DFT results

Formula; Space group; Theory; Bulk modulus K [GPa]
Nb6AsP5; C2, No. 5; SevenNet-0+D3(BJ) (machine-learned potential); 189